Simulation summary

CrAsO$_{4}$ (chromium(III) arsenate) [Cmcm] by DFT (r2SCAN) -> computed E$_{g}$ (direct) 2.19 eV
GaCuCOCl$_{4}$ [P$\bar{1}$] by hybrid DFT (HSE06) -> computed E$_{g}$ (direct) 5.13 eV
Si9O17Te [P21] by hybrid DFT (HSE06) -> computed E$_{g}$ (direct) 4.22 eV, computed E$_{g}$ (with SOC) 4.20 eV
MgWO$_{4}$ (magnesium tungsten oxide) [C2] by DFT-PBEsol -> computed E$_{g}$ (direct) 2.33 eV; vs measured: MgWO4 (wolframite, P2/c): band gap 4.06 eV (direct, optical absorption)
CuAu-ordered silver indium diselenide by hybrid DFT (HSE06) -> computed E$_{g}$ (direct) 0.73 eV, computed E$_{g}$ (with SOC) 0.64 eV; vs measured: AgInSe2 (chalcopyrite, I-42d): band gap 1.2 eV (direct), band gap 1.2 eV (298 K)
Zr$_{2}$O$_{3}$Te [P2$_{1}$/c] by hybrid DFT (HSE06) -> computed E$_{g}$ (direct) 1.65 eV
Sn$_{2}$Zn$_{7}$Na$_{2}$As$_{8}$ [Pmmn] by hybrid DFT (HSE06) -> computed E$_{g}$ (direct) 0.45 eV
Ta$_{2}$Ni$_{2}$Mg$_{2}$O$_{9}$ [P$\bar{3}$c1] by r2SCANh -> computed E$_{g}$ (direct) 4.55 eV, computed E$_{g}$ (with SOC) 4.49 eV, density ρ 7.04 g cm⁻³, decomposition energy (negative if stable) 19 meV per atom
PtO$_{2}$ (platinum(IV) oxide) [Pa$\bar{3}$] by B3LYP -> computed E$_{g}$ (direct) 1.80 eV, density ρ 12.42 g cm⁻³, decomposition energy (negative if stable) 77 meV per atom; vs measured: PtO2 (P-3m1): density 10.2 g/cm³
Ir$_{2}$Al$_{2}$BaO$_{7}$ [P6$_{3}$/m] by hybrid DFT (HSE06) -> computed E$_{g}$ (direct) 3.50 eV, computed E$_{g}$ (with SOC) 3.17 eV, density ρ 7.36 g cm⁻³, decomposition energy (negative if stable) 114 meV per atom
Sb$_{2}$TeSe$_{2}$ [R$\bar{3}$m] by hybrid DFT (HSE06) -> computed E$_{g}$ (direct) 0.76 eV, computed E$_{g}$ (with SOC) 0.51 eV
LiBeSnPN4 [Pc] by hybrid DFT (HSE06) -> computed E$_{g}$ (direct) 4.57 eV